{"formula": "NbWTe3S", "case": "sheet", "xc": "GGA-PBE", "remark": "doubtful: it includes the strain energy of another functional's geometry", "mixing enthalpy ΔH_mix with respect to NbWS4 and NbWTe4 in the same 2D structure [meV per atom]": 27.19}